Compound & Case & Functional & Remark & C_Q(⁶⁷Zn) [MHz] & Asymmetry parameter of the nuclear quadrupole interaction \\
\hline
low-density amorphous InGaZnO$_4$ (5.53 g/cm³) & Zn atom (bonded to 5 O; 3.94 Å from the defect) at an O vacancy holding one H (charge -1; as H on metal; the missing O was bonded to 2 In and 1 Ga; nearest metals In at 1.4 Å, In at 2.1 Å, Ga at 2.7 Å, Ga at 3.2 Å and Zn at 3.2 Å) & r2SCAN meta-GGA & such values missed their lab check; a learned potential made the glass; it may ionize in a larger cell; metals trap two of the electrons, and in HSE06 such forms are almost never as stable as charge +1 & 13.4 & 0.65 \\